At the HSE level, N substituting for S in CaPd3S4 in Pm-3n (1 in 16) shows a calculated E_LUMO − E_HOMO of 0.058 eV, a total spin magnetic moment of the cell of 1 μ_B and a maximum site-projected spin moment of 0.703 μ_B.